Computed values

At the DFT (PBEsol) level, tetragonal Sr₄MgS₅ [No. 139] shows an effective mass of electrons of 0.43 m_0.